Computed values

* I-42d CuInSe2(101) on Fm-3m K2S(110): r²SCAN+rVV10 work of interfacial separation 0.625 J/m², shortest interfacial contact distance 2.48 Å, interface dipole potential step ΔV 2.36 eV
* Pm-3m FeNi3(110) with a P4_2/mnm MoO2(100) overlayer, lattice match 2: r²SCAN+rVV10 work of interfacial separation 1.93 J/m², shortest interfacial contact distance 1.86 Å, contact potential difference (CPD) 1.87 eV
* Fm-3m Cu(111) with a P6_3mc Ru7B3(0001) overlayer: r²SCAN+rVV10 work of interfacial separation 3.82 J/m², shortest interfacial contact distance 2.46 Å, contact potential difference (CPD) -0.239 eV
* Pm-3n Mo3Si(110) with a P2_1/m HfTe3(001) overlayer: r²SCAN+rVV10 work of interfacial separation 2.75 J/m², shortest interfacial contact distance 2.66 Å, contact potential difference (CPD) 1.17 eV
* Fm-3m PbS(100) with an I4/mmm Y2BiO2(001) overlayer: r²SCAN+rVV10 (remark: this method failed a lab check: work of separation) work of interfacial separation 2.12 J/m²
* Pmmn RuB2(100) on Fm-3m PbF2(111): r²SCAN+rVV10 (remark: this method failed a lab check: work of separation) work of interfacial separation 0.985 J/m²
* Fd-3m Mg2GeO4(110) on Fm-3m GeTe(110): r²SCAN+rVV10 work of interfacial separation 1.42 J/m², shortest interfacial contact distance 1.83 Å, interface dipole potential step ΔV 0.497 eV
* C2/c Pd5B2(100) on Pmc21 AlGaN2(100) [wurtzite (11-20)]: r²SCAN+rVV10 (remark: this method failed a lab check: work of separation) work of interfacial separation 2.31 J/m²
* Fm-3m PtIn2(110) on Immm Rb2PtS2(011): r²SCAN+rVV10 (remark: this method failed a lab check: work of separation) work of interfacial separation 0.446 J/m²
* Fm-3m TiC(100) with an Im-3m Li(100) overlayer: r²SCAN+rVV10 work of interfacial separation 1.64 J/m², shortest interfacial contact distance 2.04 Å, contact potential difference (CPD) -1.48 eV
* R-3m Ca2PI(0001) on Fm-3m CaF2(111): r²SCAN+rVV10 work of interfacial separation 0.116 J/m², shortest interfacial contact distance 3.09 Å, interface dipole potential step ΔV -0.162 eV
* I4/mmm K2MgH4(001) with a Pmmn RuB2(001) overlayer, lattice match 2: r²SCAN+rVV10 (remark: this method failed a lab check: work of separation) work of interfacial separation 0.942 J/m²
* I4/mmm TiGa3(001) on Fm-3m K2S(111): r²SCAN+rVV10 (remark: this method failed a lab check: work of separation) work of interfacial separation 0.446 J/m²
* Pca2_1 HfO2(100) with a Pm-3m LaSn3(110) overlayer: r²SCAN+rVV10 (remark: this method failed a lab check: work of separation) work of interfacial separation 0.947 J/m²
* Pm-3m HoRh(110) with a Pm-3m FeRh(110) overlayer: r²SCAN+rVV10 work of interfacial separation 3.40 J/m², shortest interfacial contact distance 2.58 Å, contact potential difference (CPD) 1.22 eV
* P3_121 BaZnO2(10-10) with a F-43m AlSb(110) overlayer: r²SCAN+rVV10 work of interfacial separation 1.84 J/m², shortest interfacial contact distance 1.73 Å, interface dipole potential step ΔV 2.50 eV
* Cmcm Hf3AlN(001) on R-3m RbSmSe2(10-14), fit 2: r²SCAN+rVV10 (remark: this method failed a lab check: work of separation) work of interfacial separation 1.11 J/m²
* Fm-3m Cu(100) with a Pnnm CuSe2(010) overlayer: r²SCAN+rVV10 work of interfacial separation 1.66 J/m², shortest interfacial contact distance 2.37 Å, contact potential difference (CPD) 0.691 eV
* P4_2/m PdS(110) with an Im-3m Ta(110) overlayer: r²SCAN+rVV10 (remark: this method failed a lab check: work of separation) work of interfacial separation 4.00 J/m²
* Fd-3m Si(110) with a Pnma CaZrO3(100) overlayer, lattice match 2: r²SCAN+rVV10 work of interfacial separation 1.97 J/m², shortest interfacial contact distance 1.69 Å, interface dipole potential step ΔV -1.34 eV
* P2/c MgWO4(010) with a Fm-3m Au(111) overlayer: r²SCAN+rVV10 (remark: this method failed a lab check: work of separation) work of interfacial separation 0.521 J/m²
* P2_1/c NdCuS2(011) with a Fm-3m Al(100) overlayer: r²SCAN+rVV10 (remark: this method failed a lab check: work of separation) work of interfacial separation 1.05 J/m²
* P6_3/mmc Er(10-10) with a P-6m2 NbN(10-10) overlayer: r²SCAN+rVV10 work of interfacial separation 3.44 J/m², shortest interfacial contact distance 2.14 Å, contact potential difference (CPD) 1.99 eV
* Pa-3 PtAs2(110) with an I4/mmm Bi2O2Se(103) overlayer: r²SCAN+rVV10 work of interfacial separation 0.822 J/m², shortest interfacial contact distance 1.76 Å, interface dipole potential step ΔV -0.505 eV
* P3_121 Se(10-10) with a Fm-3m TiN(100) overlayer: r²SCAN+rVV10 (remark: this method failed a lab check: work of separation) work of interfacial separation 0.977 J/m²
* Fm-3m CaS(100) on P4/nmm ThOS(001), fit 2: r²SCAN+rVV10 work of interfacial separation 0.325 J/m², shortest interfacial contact distance 3.34 Å, interface dipole potential step ΔV -0.136 eV
* Fm-3m Ag(110) on Pnma CaSnO3(001), fit 2: r²SCAN+rVV10 (remark: this method failed a lab check: work of separation) work of interfacial separation 1.08 J/m²
* Fddd TiGe2(111) with a Fm-3m NbN(100) overlayer: r²SCAN+rVV10 work of interfacial separation 1.28 J/m², shortest interfacial contact distance 2.62 Å, contact potential difference (CPD) -1.28 eV
* Pnma NiSi(111) with a P6_3/mmc Be(0001) overlayer, lattice match 2: r²SCAN+rVV10 work of interfacial separation 3.17 J/m², shortest interfacial contact distance 2.03 Å, contact potential difference (CPD) 0.922 eV
* P-3m1 La2O2Se(0001) with a P6_3/mmc InSe(0001) overlayer: r²SCAN+rVV10 work of interfacial separation 0.416 J/m², shortest interfacial contact distance 3.38 Å, interface dipole potential step ΔV -0.123 eV
* I4/mmm HfH2(112) with an I4/mmm Hf3Te2(001) overlayer: r²SCAN+rVV10 work of interfacial separation 1.03 J/m², shortest interfacial contact distance 2.65 Å, contact potential difference (CPD) 0.701 eV
* I4/mmm Th2N2Te(102) on Fm-3m NaCl(100): r²SCAN+rVV10 work of interfacial separation 0.665 J/m², shortest interfacial contact distance 2.42 Å, interface dipole potential step ΔV 0.437 eV